[GW (G₀W₀@PBE)] orthorhombic InGaAlAs3 in #44: theoretical E_g^dir = 1.264 eV
[DFT (PBE)] monoclinic ordered Sn0.5Ge1.5SiN4 in #6, +1.5% strain along [100], no Poisson relaxation: directional harmonic mean hole mass ⟨1/m_h*⟩⁻¹ = 1.810 m0, elastic strain energy = 1.669 meV per atom, σ_uniaxial (tensile > 0) = 3.136 GPa
[DFT (PBEsol)] PtCoNi2Si4 in Pm: lattice parameter along the a axis = 5.199 Å, lattice parameter b = 3.358 Å, c-axis length = 5.721 Å, calculated density = 8.041 g/cm^3, mean NN distance = 2.288 Å, conventional unit-cell parameter β = 90.36 °
[DFT-LDA] monoclinic Ag2NiSn in #6, biaxial ε_∥ = +2.25%, (001) plane: electronic density of states near the Fermi level (within about 0.2 eV) = 0.418 states/eV per atom
[HSE06 hybrid DFT] rhombohedral Zn2ScAl3O8 in #166, +1.6% biaxial strain parallel to (0001), zero out-of-plane strain: theoretical bandgap = 5.26 eV
[SevenNet-l3i5 (machine-learned potential)] orthorhombic ZnPtO3 in #63, 2 GPa: V/N = 10.6 Å³/atom
[r2SCAN meta-GGA] tetragonal Pb2ZrSnO6 in #99: effective mass of electrons = 0.36 m0
[DFT (PBEsol)] trigonal CrCuSeTe in #156: V/N = 18.7 Å³/atom
[DFT (PBEsol)] LiMnOS in R3m, at 8 GPa: electronic density of states near the Fermi level (within about 0.2 eV) = 0.278 states/eV per atom, mean Fermi velocity ⟨v_F⟩ = 2.386 10⁵ m/s, spin polarization near the Fermi level = -35.36 %, maximum site-projected spin moment = 2.011 μB
[r2SCAN meta-GGA] tetragonal GeScBiTe4 in #119, uniaxial strain ∥ [001]: +1%: average transverse strain = -0.075 %
[r2SCAN meta-GGA] cubic VNiSi in #216: net magnetic moment μ = 0.33 Bohr magnetons per atom
[DFT (PBEsol)] cubic ordered BaZr0.5Hf0.5O3 in #225, keeping the Ba2ZrTiO6 lattice: theoretical E_g^dir = 3.499 eV